Formula	Space group	Functional	Result
Mg3IrAg2In3	P-62m, no. 189	r²SCAN	ε2 at 3 eV excluding the intraband (Drude) term 13; ε2 at 5 eV excluding the intraband (Drude) term 3.7
VNi2Ir2	C2/m, no. 12	r²SCAN	ε2 at 0.5 eV excluding the intraband (Drude) term 130; ε2 at 0.75 eV excluding the intraband (Drude) term 67; ε2 at 1 eV excluding the intraband (Drude) term 51; ε2 at 1.25 eV excluding the intraband (Drude) term 48; ε2 at 1.5 eV excluding the intraband (Drude) term 51; ε2 at 2 eV excluding the intraband (Drude) term 43
YCr2O6	P-31m, no. 162	r²SCAN+U	ε2 at 0.5 eV excluding the intraband (Drude) term 32; ε2 at 0.75 eV excluding the intraband (Drude) term 15; ε2 at 1 eV excluding the intraband (Drude) term 5.3; ε2 at 1.25 eV excluding the intraband (Drude) term 1.7; ε2 at 1.5 eV excluding the intraband (Drude) term 1.5; ε2 at 2 eV excluding the intraband (Drude) term 3.6
ScTc2Be9	P63/mmc, no. 194	r²SCAN	ε2 at 0.5 eV excluding the intraband (Drude) term 73; ε2 at 0.75 eV excluding the intraband (Drude) term 36; ε2 at 1 eV excluding the intraband (Drude) term 34; ε2 at 1.25 eV excluding the intraband (Drude) term 33; ε2 at 1.5 eV excluding the intraband (Drude) term 33; ε2 at 2 eV excluding the intraband (Drude) term 25
Ca2CuZn3Al4	P-4m2, no. 115	r²SCAN	ε2 at 0.5 eV excluding the intraband (Drude) term 49; ε2 at 0.75 eV excluding the intraband (Drude) term 29; ε2 at 1 eV excluding the intraband (Drude) term 16; ε2 at 1.25 eV excluding the intraband (Drude) term 14; ε2 at 1.5 eV excluding the intraband (Drude) term 14; ε2 at 2 eV excluding the intraband (Drude) term 15
Ba2InRhO6	Fm-3m, no. 225	r²SCAN	ε2 at 0.5 eV excluding the intraband (Drude) term 1.6; ε2 at 0.75 eV excluding the intraband (Drude) term 0.10; ε2 at 1 eV excluding the intraband (Drude) term 0.30; ε2 at 1.25 eV excluding the intraband (Drude) term 4.5; ε2 at 1.5 eV excluding the intraband (Drude) term 3.0; ε2 at 2 eV excluding the intraband (Drude) term 4.5
ScPd2Zn9	R-3m	r²SCAN	ε2 at 0.5 eV excluding the intraband (Drude) term 64; ε2 at 0.75 eV excluding the intraband (Drude) term 75; ε2 at 1 eV excluding the intraband (Drude) term 56; ε2 at 1.25 eV excluding the intraband (Drude) term 41; ε2 at 1.5 eV excluding the intraband (Drude) term 28; ε2 at 2 eV excluding the intraband (Drude) term 21
TaMo5	Cmmm, no. 65	r²SCAN	ε2 at 3 eV excluding the intraband (Drude) term 22; ε2 at 5 eV excluding the intraband (Drude) term 20
Mg2IrGe2	C2/m	r²SCAN	ε2 at 0.5 eV excluding the intraband (Drude) term 58; ε2 at 0.75 eV excluding the intraband (Drude) term 40; ε2 at 1 eV excluding the intraband (Drude) term 25; ε2 at 1.25 eV excluding the intraband (Drude) term 19; ε2 at 1.5 eV excluding the intraband (Drude) term 17; ε2 at 2 eV excluding the intraband (Drude) term 15
NiRh2Ir2	Immm, no. 71	r²SCAN	ε2 at 3 eV excluding the intraband (Drude) term 17; ε2 at 5 eV excluding the intraband (Drude) term 5.0
MgNi4P2	P42/mnm, no. 136	r²SCAN	ε2 at 3 eV excluding the intraband (Drude) term 10; ε2 at 5 eV excluding the intraband (Drude) term 5.9
CaHfTaIr2	I-4m2	r²SCAN	ε2 at 0.5 eV excluding the intraband (Drude) term 51; ε2 at 0.75 eV excluding the intraband (Drude) term 38; ε2 at 1 eV excluding the intraband (Drude) term 30; ε2 at 1.25 eV excluding the intraband (Drude) term 15; ε2 at 1.5 eV excluding the intraband (Drude) term 14; ε2 at 2 eV excluding the intraband (Drude) term 13